DFT results

amorphous InZnO_x (In/Zn = 1/1), In atom (neighbours O at 2.04, 2.08, 2.09 and 2.16 Å; nearest metal Zn at 3.06 Å; 2.76 Å from the defect) at interstitial H (charge +1; as a hydroxyl; nearest metals In at 2.6 Å, In at 2.6 Å, In at 2.8 Å, Zn at 2.9 Å and Zn at 3.1 Å)
functional: HSE06 on r2SCAN geometries
remark: such values missed their lab check, which had only other elements; a learned potential made the glass
¹¹⁵In C_Q: -277 MHz
asymmetry parameter of the nuclear quadrupole interaction: 0.88

the gas-phase dissociative ionization e⁻ + SbCl2(OtBu) → SbCl(OtBu)⁺ + Cl + 2 e⁻
functional: ωB97M-V//ωB97X-D3(BJ)
remark: not checked against measurements
thermochemical threshold at 0 K: 10.88 eV

4H-SiC, Sc<sub>Si</sub>-V<sub>Si</sub>, Si(h) and Si(k) sites, total magnetization 3 μ_B (q = -2) and 2 μ_B (q = -3)
functional: HSE06 + one-dimensional multiphonon theory
remark: the same atoms are lower as another defect; the spin is unsure; the pair isn't bound at some charges; from an extrapolated curve; other routes probably dominate; such values missed their lab check badly, and real capture can be far faster
σ<sub>n</sub> (direct multiphonon, 300 K, q = -2): 4.1e-21 cm²
σ<sub>n</sub> (direct multiphonon, 150 K, q = -2): 3.5e-22 cm²
σ<sub>n</sub> (direct multiphonon, 450 K, q = -2): 1.2e-20 cm²
C<sub>n</sub> (300 K, direct multiphonon capture, defect charge q = -2 before capture): 8.1e-14 cm³/s
activation energy of the electron capture cross-section near 300 K, charge state -2: 0.08 eV

Rh(EtCp)(cod) adsorbed on Rh(211) precovered with 1.1 (EtCp) per nm², 1.78 nm² cell, cod: 1,5-cyclooctadiene
functional: rev-vdW-DF2
remark: an adsorbate's ring lies on the surface, and has nearly left its metal
nearest-neighbor distance from adsorbate Rh to surface Rh: 2.65 Å
shortest C–Rh bond length between adsorbate and surface: 2.15 Å
maximum C–C bond distance in the adsorbate: 1.54 Å
maximum Rh–C bond distance in the adsorbate: 2.19 Å

Mg-substituted polar orthorhombic Hf<sub>0.5</sub>Zr<sub>0.5</sub>O<sub>2</sub> with Mg on 6.25% of cation sites and 3.12% of the O sites vacant to compensate it, film orientation (111), -2% biaxial strain, Hf<sub>15</sub>Zr<sub>15</sub>Mg<sub>2</sub>O<sub>62</sub> simulation cell, one quasi-random structure
functional: r2SCAN+rVV10
remark: not checked against measurements
lattice parameter a: 5.188 Å
unit-cell parameter b: 5.020 Å
unit-cell edge c: 5.038 Å

hydroxyl-terminated hexagonal La<sub>2</sub>O<sub>3</sub>(0001) with a surface OH density of 10.0 nm⁻², reaction O-Ta(NMe2)4* + H2O → O-Ta(NMe2)3(OH)* + HNMe2 (co-reactant's ligand exchange; following O-H* + Ta(NMe2)5 → O-Ta(NMe2)4* + HNMe2; the grafted Ta is bonded to one O of the surface), 1.20 nm² slab cell
functional: RPBE//r2SCAN+rVV10
remark: not checked against measurements
energy of adsorption before reaction, with negative values for bound states: -0.27 eV
E(separated products) − E(separated reactants): -1.14 eV
energy of reaction from isolated reactants to isolated products, at the best site identified: -1.42 eV
energy of reaction from isolated reactants to adsorbed products, before any product desorbs: -0.63 eV
desorption energy of the gaseous product: -0.51 eV

one adsorbed Au atom on an Ir(100) substrate
functional: r2SCAN+rVV10
remark: this method missed its lab check on barriers
E<sub>a</sub> for hopping along the fast-diffusion direction: 0.597 eV

amorphous InGaO_x (In/Ga = 1/5), Ga atom (bonded to 4 O at 1.83 to 1.86 Å) (the 2nd highest in coupling of 3 such), quenched, defect-free, sample ID 3
functional: r2SCAN with semicore states
remark: such values missed their lab check; a learned potential made the glass
C_Q(⁷¹Ga): 14.6 MHz